* Hf2CN (space group C2), Se dopant on a C site (site 3 of 3), sublattice concentration 1/9: PET-OMAD-S (machine-learned potential) substitution energy 2.7 eV
* KMg4AsO3 (space group P-6m2): WC directionally averaged hole effective mass (harmonic mean) 0.780 m_e
* ordered Hf0.5Ti0.5N (space group P-6m2): GGA-PBE mean density of states in a window of roughly ±0.4 eV centred on E_F 0.274 states/eV per atom
* ScAl2Ga3As6 (space group P31m): r²SCAN directionally averaged hole effective mass (harmonic mean) 0.290 m_e, maximum phonon frequency at Γ (simulation cell) 355.4 1/cm, energy of mixing ΔE_mix (reference states: AlGaAs2 and ScGaAs2, both in space group P3m1) 8.191 meV/atom
* orthorhombic nickel germanide (space group Pnma), (100) facet, 10.5 Å thick film: DFT-LDA mean density of states in a window of roughly ±0.2 eV centred on E_F 0.435 states/eV per atom
* rock-salt PbSe (space group Fm-3m), neutral H interstitial, 32-atom cell, from the pure elements: PET-OMAD-S (machine-learned potential) E_f 1.0 eV
* chromium(III) oxychloride (space group Pmmn), atomically thin sheet, 2L: LDA+U electron affinity (EA) 5.3 eV
* ThOS (space group P4/nmm), (100) surface, 9.8 Å film: HSE valence band maximum below the vacuum level 5.4 eV
* lead tetrafluoride (space group I4/mmm), atomically thin sheet, 2L: r²SCAN+D3(BJ) valence band maximum below the vacuum level 11.2 eV
* CoPt2CuAl8 (space group Cmmm): GGA-PBE mean density of states in a window of roughly ±0.4 eV centred on E_F 0.451 states/eV per atom
* t-hafnia, (100) facet, 5.3 Å thick film: GGA-PBEsol valence band maximum below the vacuum level 4.7 eV
* Ba3Ti2SnO9 (space group Cmmm): SevenNet-0 (machine-learned potential) formation enthalpy -2.8 eV/atom
* SnGe2Se3 (space group P3m1), (11-20) facet, 6.0 Å thick film: HSE electron affinity (EA) 4.0 eV
* ordered W0.75Mo0.25Si2 (space group Cmmm), neutral vacant W site (site 2 of 2), 36 atoms per supercell: r²SCAN mean outward displacement of first-shell atoms from the defect site -0.041 angstrom, maximum host-atom displacement 0.075 angstrom
* NiZnGa2 (space group P-3m1), (10-10) surface, 10.0 Å film: GGA-PBEsol workfunction 4.2 eV
* PtPdCo2 (space group Pmmm): GGA-PBE magnetic moment per atom 1.1 μB/atom
* AlGaAsSb (space group Pm): PET-OMat-S (machine-learned potential) mean atomic volume 27 A^3/atom
* Cd5HgS3Te3 (space group P3m1): r²SCAN cell parameter a 4.401 angstrom, c 21.66 angstrom
* Mg6SeSTe4 (space group C2/m): GGA-PBEsol formation enthalpy -1.0 eV/atom
* VNbCN (space group P3m1), (11-20) facet, 4.3 Å thick film: GGA-PBEsol surface energy γ 3.0 J/m2
* LiAg3 (space group P63/mmc), (10-11) surface, 10.1 Å film: GGA-PBEsol mean nearest-neighbor separation 2.729 angstrom, distance between the top and bottom atomic planes of the slab 9.492 angstrom, minimum distance between any two atoms 2.569 angstrom
* yttrium disilicide (space group P6/mmm), (11-20) facet, 10.2 Å thick film: WC (remark: doubtful: it includes the strain energy of another functional's geometry) surface energy γ 0.8 J/m2
* FeCoNi (space group Imm2): RPBE mean density of states in a window of roughly ±0.2 eV centred on E_F 1.098 states/eV per atom, mean carrier speed at the Fermi energy 2.564 10⁵ m/s, near-E_F spin polarization -71.73 %, max. atomic spin moment m_s 2.612 μB
* InAg3O2 (space group R-3m): r²SCAN mean density of states in a window of roughly ±0.4 eV centred on E_F 0.084 states/eV per atom